{"compound": "WMo5Ir4Pt2", "space_group": "Pmm2", "system": "neutral Pt-on-Mo antisite (site 3 of 5), 48-atom cell, from the pure elements", "method": "r2SCAN", "energy of formation [eV]": 0.1}
{"compound": "VRu2Si (vanadium ruthenium silicide)", "space_group": "P4/mmm", "method": "PBEsol", "average DOS within approximately ±0.4 eV of the Fermi level [states/eV per atom]": 1.033, "DOS spin polarization near E_F [%]": 27.81, "max. atomic spin moment m_s [μB]": 0.481}
{"compound": "intermetallic CrRh2Ni5", "space_group": "Pbam", "system": "neutral vacant Ni site (Va_Ni) (site 3 of 3), calculated in a cell of 32 atoms", "method": "r2SCAN+rVV10", "average DOS within approximately ±0.4 eV of the Fermi level [states/eV per atom]": 1.280, "DOS spin polarization near E_F [%]": -3.86, "max. atomic spin moment m_s [μB]": 2.225}
{"compound": "MnZrS3", "space_group": "P21/m", "system": "(001) surface, 14.4 Å film", "method": "PBEsol", "surface formation energy [J/m2]": 0.5}
{"compound": "Ti3Nb3Al10", "space_group": "Cmmm", "system": "neutral Ti-on-Al antisite (next to 8 Al and 4 Nb), 32-atom cell, from the pure elements", "method": "LDA", "remark": "doubtful: it includes the strain energy of another functional's geometry", "energy of formation [eV]": 0.1}
{"compound": "intermetallic TiPd2", "space_group": "I4/mmm", "system": "substitutional Nb on the Pd site (Nb_Pd), substituted fraction x = 1/18", "method": "HISS", "average DOS within approximately ±0.4 eV of the Fermi level [states/eV per atom]": 0.470}
{"compound": "perovskite calcium metaplumbate", "system": "(0 0 1) facet, 5.7 Å thick film", "method": "HSE06", "calculated minimum vertical band gap [eV]": 2.262}
{"compound": "Li2TaBiO6 (lithium tantalum bismuth oxide)", "space_group": "R3", "method": "r2SCAN", "length of lattice vector a [Å]": 5.212, "length of lattice vector c [Å]": 14.01}
{"compound": "intermetallic SrCa8Bi6", "space_group": "R-3", "system": "(10-11) facet, 14.8 Å thick film", "method": "r2SCAN", "ionization potential [eV]": 3.5}
{"compound": "CoGeSc2Si", "space_group": "C2/m", "system": "(0 0 1) facet, 8.3 Å thick film", "method": "LDA", "remark": "doubtful: it includes the strain energy of another functional's geometry", "surface formation energy [J/m2]": 1.6}
{"compound": "Sr4SiGe3F4", "space_group": "Pm", "method": "TASK", "calculated bandgap energy [eV]": 1.1}
{"compound": "intermetallic Fe5Sn", "space_group": "P-3m1", "system": "(10-10) facet, 7.1 Å thick film", "method": "HSE06", "calculated bandgap energy [eV]": 0.0}
{"compound": "intermetallic Ta6W5Ru", "space_group": "Immm", "system": "(0 0 1) facet, 6.8 Å thick film", "method": "PBEsol", "surface formation energy [J/m2]": 3.4}
{"compound": "IrFe3Ru5", "space_group": "Imm2", "method": "HSE06", "remark": "doubtful: it includes the strain energy of another functional's geometry", "mixing energy relative to IrRu8 and IrFe8 in the I4/mmm structure [meV per atom]": -51.82}
{"compound": "La3CrAl3Ge2", "space_group": "P-62m", "system": "(10-10) surface, 18.6 Å film", "method": "r2SCAN", "surface formation energy [J/m2]": 1.1}
{"compound": "AsCaHZn", "space_group": "R-3m", "system": "(11-20) facet, 4.1 Å thick film", "method": "PBEsol", "surface formation energy [J/m2]": 0.7}
{"compound": "ZrPtSi (zirconium platinum silicide)", "space_group": "Pnma", "system": "substitutional In on the Si site (In_Si), substituted fraction x = 1/8", "method": "optPBE-vdW", "substitution energy [eV]": 2.0}
{"compound": "Br4ClCs2In", "space_group": "I4mm", "method": "TPSS", "remark": "doubtful: it includes the strain energy of another functional's geometry", "mixing energy relative to Cs2InCl5 and Cs2InBr5 in the I4mm structure [meV per atom]": 0.986}
{"compound": "ordered Rb0.5K0.5Au", "space_group": "Amm2", "system": "(0 1 0) facet, 14.1 Å thick film", "method": "PBEsol", "work function φ [eV]": 2.5}
{"compound": "ordered ZnSnAs0.5PSb0.5", "space_group": "P1", "method": "SevenNet-0 (machine-learned potential)", "mixing energy relative to Zn2Sn2As3Sb and Zn2Sn2P3Sb in the C2 structure [meV per atom]": -4.575}
{"compound": "intermetallic CaPtCuGa2", "space_group": "I-4m2", "system": "(1 0 0) facet, 4.1 Å thick film", "method": "r2SCAN+SOC", "remark": "doubtful: it includes the strain energy of another functional's geometry", "surface formation energy [J/m2]": 1.0}
{"compound": "Cd3Se2Te", "space_group": "Cc", "system": "(010) surface, 3.8 Å film", "method": "mTASK", "calculated bandgap energy [eV]": 3.0}
{"compound": "chalcopyrite silver indium telluride", "system": "substitutional Sb on the Ag site (Sb_Ag), substituted fraction x = 1/8", "method": "SevenNet-0 (machine-learned potential)", "substitution energy [eV]": 0.8}
{"compound": "La9Ga4", "space_group": "I4/m", "system": "(101) surface, 9.3 Å film", "method": "BEEF-vdW", "average DOS within approximately ±0.2 eV of the Fermi level [states/eV per atom]": 1.281}
{"compound": "Sr2CdO3 (strontium cadmium oxide)", "space_group": "Immm", "system": "(0 0 1) facet, 10.4 Å thick film", "method": "PBEsol", "calculated bandgap energy [eV]": 1.3}
{"compound": "Pt3S2Te2Se2", "system": "sheet", "method": "AM05", "remark": "doubtful: it includes the strain energy of another functional's geometry", "mixing energy relative to isostructural Pt3S2Se4 and Pt3S2Te4 sheets [meV per atom]": 4.545}
{"compound": "intermetallic Zr6PtPd", "space_group": "I4/mmm", "system": "(1 0 0) facet, 11.7 Å thick film", "method": "HSE12s", "average DOS within approximately ±0.2 eV of the Fermi level [states/eV per atom]": 0.812}
{"compound": "2H-molybdenum ditelluride", "system": "substitutional Pb on the Mo site (Pb_Mo), substituted fraction x = 1/8", "method": "PBEsol", "remark": "doubtful: it includes the strain energy of another functional's geometry", "substitution energy [eV]": 3.2}
{"compound": "MgY2AlN (magnesium yttrium aluminum nitride)", "space_group": "P4/mmm", "system": "neutral vacant Mg site (Va_Mg), 30-atom supercell, elemental reference states", "method": "r2SCAN", "energy of formation [eV]": 2.0}
{"compound": "CsLaTe2 (cesium lanthanum telluride)", "space_group": "R3m", "method": "SevenNet-0 (machine-learned potential)", "elastic modulus C44 [GPa]": 5.83, "ν_VRH": 0.330, "speed of sound (longitudinal, polycrystalline) [km s⁻¹]": 2.402, "polycrystalline transverse sound velocity [km s⁻¹]": 1.210, "θ_D from the mean sound velocity [K]": 113.9}
{"compound": "intermetallic La3Ir", "system": "(100)-cut slab, ca. 11 Å thick, outermost lanthanum exchanged for yttrium", "method": "PBEsol", "⟨d_NN⟩ [Å]": 2.782, "geometric thickness (center to center of the outermost atoms) [Å]": 9.732, "substituent–host NN distance in the slab [Å]": 2.629}
{"compound": "Cu3Au-type Cu3Pt", "system": "substitutional Au on the Pt site (Au_Pt), substituted fraction x = 1/8", "method": "OFR2", "average DOS within approximately ±0.4 eV of the Fermi level [states/eV per atom]": 0.417}